DFT results

According to rev-vdW-DF2, Al(CH3CH(CH2)CH3)Cl adsorbed on Al-terminated θ-CuAl2(001) has a shortest adsorbate-surface Al-Al bond length of 2.61 Å, a shortest adsorbate-to-substrate Cl–Al bond distance of 2.38 Å, a d(Al–C) in the adsorbate of 1.99 Å, a maximum C-C bond length within the adsorbate of 1.54 Å and a d(Al–Cl) in the adsorbate of 2.34 Å.

At the rev-vdW-DF2 level, the Al(CH3)I adsorbate on the Al/Sc-terminated Al3Sc(111) facet shows a shortest adsorbate-surface Al-Al bond length of 2.67 Å, a shortest adsorbate-to-substrate Al–Sc bond distance of 3.02 Å, a shortest adsorbate-to-substrate I–Sc bond distance of 2.97 Å, a d(Al–C) in the adsorbate of 1.97 Å, a d(C–H) in the adsorbate of 1.10 Å and a d(Al–I) in the adsorbate of 2.71 Å.

According to rev-vdW-DF2, AlF3 adsorbed on Al-terminated γ-TiAl(110) has a shortest adsorbate-surface Al-Al bond length of 2.77 Å, a shortest adsorbate-to-substrate Al–Ti bond distance of 2.77 Å, a shortest adsorbate-to-substrate F–Al bond distance of 1.90 Å and a longest Al–F bond in the adsorbed species of 1.83 Å.